amorphous solid Ir₈₀Al₂₀, melt-quenched / DFT-PBEsol (remark: a learned potential made the glass) / shortest distance from Al to the nearest Al 2.62 Å / shortest distance from Al to the nearest Ir 2.38 Å / shortest distance from Ir to the nearest Ir 2.45 Å
hydrogen interstitial (H_i) in amorphous Ga₂O₃, 180-atom sample no. 8 / DFT-r2SCAN (remark: a learned potential made the glass; not checked against measurements; the RPA puts such levels lower in energy) / transition level below conduction band (+1/-1, between each charge's most stable site, counting only the hydride at -1) -0.33 eV / transition level below conduction band (+1/-1, between each charge's most stable site) -0.33 eV
reduced-density amorphous InGaZnO₄ (ρ = 5.24 g cm⁻³), O atom (bonded to 2 Ga and 1 Zn; 3.75 Å from the defect) at interstitial H (charge -1; as H on metal; nearest metals In at 1.7 Å, Ga at 3.1 Å, Ga at 3.5 Å, Zn at 3.7 Å and Ga at 3.7 Å) / DFT-r2SCAN (remark: such values missed their lab check; a learned potential made the glass; usually not the lowest form at this charge; the sign means little, as η is near 1) / quadrupole coupling C_Q of ¹⁷O 5.08 MHz / field-gradient asymmetry η 0.97
reaction Rh(acac)3(g) + 3/2 CH3CH2OH(g) → Rh(s) + 3 Hacac(g) + 3/2 CH3CHO(g), Hacac: acetylacetone (enol), acac: acetylacetonate / ωB97M(2) with measured sublimation enthalpies (remark: the same calculation in ωB97M-V missed its lab check) / reaction enthalpy at 298 K 0.47 eV
oxidation of the Ge–H bond in the germanium cluster model GeH(GeH₃)₂-H by HO₂⁻ in water, 4 further explicit waters, etchant at 1 mol/L, one-step oxidation / ωB97M-V/C-PCM//B3LYP-D4 (remark: this method missed its lab check; probably too high, as this functional overestimates saddles with a long O-O bond) / Gibbs energy of the transition state relative to the separated reactants (Ge-O forms, H-O forms, Ge-H breaks and O-O breaks, 25 °C) 143.7 kJ/mol
gas-phase reaction [Li(OMe)]2 → 2 Li(OMe) / PBE0-D3(BJ) (remark: not checked against measurements) / dissociation enthalpy at 298 K 237.8 kJ/mol / reaction entropy at 298 K and 1 bar 127 J/(mol K)
2×1-reconstructed (100) face of germanium with each row consisting of identically oriented OH–Ge–Ge–H dimers, band of the skeletal bend at Mo bonded to Cl and three O (mixed with the skeletal bend at Ge bonded to three Ge and O; the lower in wavenumber of 2 such; one mode per cell) at the reacting site after the step O-H* + MoO2Cl2 → O-MoO2Cl* + HCl, 1.3 nm² cell / DFT-PBEsol (remark: the product may have lower forms) / harmonic wavenumber 300 cm-1
bulk crystalline CuCl₂ (C2/m), etch reaction CuCl2(s) + Hacac(g) → CuCl(acac)(g) + HCl(g) / HSE06-D3(BJ)//r2SCAN+rVV10 (remark: only r2SCAN+rVV10 has a lab check's verdict) / overall reaction energy per atom removed 1.67 eV
one Rh atom on a suspended graphene membrane with two adjacent carbon atoms missing, where it lands, in a periodic sheet of 70 atoms / r2SCAN+rVV10 / work function (on the atom's side) 4.24 eV
Si₂₈B₆P₄O₇₅ model of BPSG with three B and two P for every 14 Si, reaction P-O + H2 → P-H + H-O of one molecule with one P-O bond, at one 1.56 Å bond picked for a low transition state, with the attacked P bonded to 4 O, and the leaving O to 1 P and 1 Si at an angle of 152° to the bond, at the transition state / r2SCAN+rVV10 (remark: the glass is a bond-switching model; other bonds change too; the highest of 3 saddles; the H passes by way of another atom; a higher saddle may lie on the way) / Bader charge of the attacked P 3.61 e / Bader charge of the leaving O -1.61 e / Bader charge of the molecule's attacking H -0.45 e / Bader charge of the transferred H 0.70 e
N⁺ fragment ion production via e⁻ + CF₃CN → CF₃C + N⁺ + 2e⁻ in the gas phase, parent molecule: trifluoroacetonitrile / ωB97M-V//ωB97X-D3(BJ) / thermochemical threshold energy at 0 K 23.76 eV
the reaction Mo(PF3)6(g) + 2 SiCl4(g) + 4 H2(g) → MoSi2(s) + 6 PF3(g) + 8 HCl(g) / optB88-vdW//rev-vdW-DF2 (remark: this method missed its lab check, putting depositions too far uphill) / electronic reaction energy 8.29 eV / reaction free energy with each gas at 1 bar (200 °C) 2.36 eV / reaction free energy with each gas at 1 bar (300 °C) 1.21 eV / reaction free energy with each gas at 1 bar (400 °C) 0.08 eV
wurtzite aluminium nitride (P6₃mc), Cr substituting for Al, in its lowest form at each charge / DFT-HSE06 (remark: not checked against measurements) / change in formation energy at a hydrostatic volume change of -1.5% (charge 0) 56 meV / change in formation energy at a hydrostatic volume change of +1.5% (charge 0) -54 meV / change in formation energy at -2% biaxial strain in the (001) plane (charge 0) 194 meV / change in formation energy at +2% biaxial strain in the (001) plane (charge 0) -217 meV / change in formation energy at -1% strain under uniaxial stress along [100] in the most favourable orientation (charge 0) 12 meV / change in formation energy at +1% strain under uniaxial stress along [100] in the most favourable orientation (charge 0) -66 meV
dimerized Si(100) (2×1) fully covered by NH₂/H pairs, one per dimer, with the NH₂ groups in line along one side of the row, reacted acetylacetone (enol) (inserted into a surface Si-Si bond), coverage 0.85 per nm² / r2SCAN on r2SCAN+rVV10 geometries (remark: other products may be lower) / shift of the vacuum level by the adsorbate (relative to the adsorbate-free surface) 0.01 eV
amorphous Al2O3 on amorphous InGaZn4O7, Al atom (bonded to 4 O at 1.74 to 1.96 Å; 1.7 Å from the defect's centre; 3.4 Å into the amorphous Al2O3 from the interface) at an O vacancy (charge 0; 5.1 Å into the amorphous Al2O3 from the interface) in a stack / DFT-HSE06 (remark: one small model of the interface) / intrinsic-atomic-orbital (IAO) charge of Al (ground state) 1.05 e
NiAl (nickel monoaluminide) (Pm3̄m), Ge substituting for Ni / RPBE (remark: not checked against measurements) / formation energy relative to that of Ge's most stable site (extreme Ni-rich limit, where a native defect costs no energy) 2.20 eV / formation energy relative to that of Ge's most stable site (extreme Al-rich limit, where a native defect costs no energy) 0.39 eV / formation energy relative to that of Ge's most stable site (chemical potentials midway between their two extremes) 1.30 eV
SrTiO₃ (perovskite, 4 f.u. cell, 1 Hf in place of Ti), (110) film at +2% biaxial strain, space group P1, pseudocubic axes a ≤ b, single domain at 0 K and fixed strain / r2SCAN+rVV10 with PBEsol's Born charges and ε∞ (remark: this method missed its lab check; a very soft mode makes the permittivity uncertain normal to the film; for one orientation of the dopants; the cell is polar, so this may be a frozen ferroelectric's response; omits the quantum motion that keeps real SrTiO3 non-polar) / mean static permittivity 64.8 / static permittivity normal to the film 71.2 / static permittivity along a 68.7 / static permittivity along b 79.5 / static permittivity along c 46.0
1L-SnTe in the SnS-type phase, at -2% strain along the armchair axis with the other axis held, in a form with the polar displacement turned along the zigzag axis, on the polar form's lattice / r2SCAN+rVV10 (remark: not checked against measurements) / energy relative to the polar form 0.65 meV per 4-atom cell
3-layer stack of H-MoTe2 in AbA BcB AbA stacking, sites lettered from the bottom, anions in capitals, doped by two symmetric gates, carriers at 300 K, atoms held fixed / DFT (LDA) (remark: not checked against measurements) / share of the carriers on layer 1 from the bottom with 1×10¹³ electrons per cm² 0.31 / share of the carriers on layer 2 from the bottom with 1×10¹³ electrons per cm² 0.38 / share of the carriers on layer 3 from the bottom with 1×10¹³ electrons per cm² 0.31 / share of the carriers on layer 1 from the bottom with 3×10¹³ electrons per cm² 0.32 / share of the carriers on layer 2 from the bottom with 3×10¹³ electrons per cm² 0.35 / share of the carriers on layer 3 from the bottom with 3×10¹³ electrons per cm² 0.32
reaction Ru(dmbd)(CO)3* → Ru(CO)3* + dmbd* on Ru(0001) precovered with 0.6 dmbd per nm², 1.59 nm² cell, dmbd: 2,3-dimethylbutadiene / r2SCAN+rVV10//rev-vdW-DF2 (remark: the same calculation in rev-vdW-DF2 missed its lab check on clean surfaces' barriers; the clean surface's value is doubtful; DFT didn't follow the whole path) / energy of the transition state less that on the clean surface, both relative to the gas 0.21 eV
rhombohedral yttrium oxide fluoride (R3̄m), Cu interstitial / DD-RSH-CAM / distance from the Cu atom to its nearest neighbour, O (charge +3) 1.97 Å / distance from the Cu atom to its nearest neighbour, O (charge +2) 1.88 Å / distance from the Cu atom to its nearest neighbour, O (charge +1) 2.03 Å / distance from the Cu atom to its nearest neighbour, O (charge -1) 2.41 Å
Re₂Al (I4/mmm), Re vacancy / LAK + defect scattering theory (remark: not checked against measurements) / residual resistivity in the dilute limit (averaged over directions) 29.5 μΩ cm per at.%
gas-phase reaction AuMe(thf) → AuMe + THF, thf: tetrahydrofuran / a collision-limit estimate on CCSD(T)//PBE0-D3(BJ) (remark: not checked against measurements) / log10 of an upper bound on the high-pressure rate constant in s⁻¹ (200 °C) 8.0 / log10 of an upper bound on the high-pressure rate constant in s⁻¹ (300 °C) 9.7 / log10 of an upper bound on the high-pressure rate constant in s⁻¹ (400 °C) 10.8
Pb-substituted m-phase Hf₀.₅Zr₀.₅O₂ (P21/c) with a Pb cation fraction of 6.25% and a compensating O-vacancy fraction of 3.12%, stress-free, one quasi-random Hf15Zr15Pb2O62 cell / r2SCAN+rVV10 / mean Bader charge of Pb 1.37 e / mean Bader charge of Hf 2.71 e / mean Bader charge of Zr 2.67 e / mean Bader charge of O -1.35 e